1. diamond cubic silicon (space group Fd3̄m), B substitutional complexed with a Se substitutional, trigonal C_3v center, charge q = +1: RPBE at r2SCAN's lattice mean bond length d_B–Si from the defect B to its 3 nearest Si atoms (64-atom host supercell) 2.084 angstrom